Si(110) with adsorbed H covering the rest of the surface, band of the rock of SiH2 bonded to Cl and Si (mixed with the motion of the slab's own bonds; Si-Cl stretch of Cl bonded to Si; one mode per cell) at the reacting site after the step SiH2Cl2(g) → SiH2Cl* + Cl* (at two bonded surface atoms (bare Si and bare Si)), 1.3 nm² cell | rev-vdW-DF2 (remark: not checked against measurements; the product may have lower forms) | IR intensity per cell with the field normal to the surface: 1.0 km/mol
amorphous SiO2 surface with 4.1 OH groups per nm², band of the Si-O stretch of OH bonded to Si (mixed with the motion of the slab's own bonds; bend of OH bonded to Si; one mode per cell) at the reacting site after the step O-H* + SiHCl3 → O-SiHCl2* + HCl, 1.5 nm² cell | PBEsol (remark: not checked against measurements; one small patch, and a learned potential made the glass; the product may have lower forms; less sure, as it couples to atoms that were held; rough, from few k-points) | in-plane infrared intensity Ix + Iy per cell: 32 km/mol
β-Si3N4(0001) (NH2: 6.0 nm⁻², NH: 6.0 nm⁻²), band of the antisymmetric N-H stretch of NH2 bonded to Si (2 modes per cell) at the reacting site after the step N-H* + Hf(NMe2)4 → N-Hf(NMe2)3* + HNMe2, 1.5 nm² cell | PBEsol (remark: not checked against measurements; the product may have lower forms; rough, from few k-points) | in-plane infrared intensity Ix + Iy per cell: 49 km/mol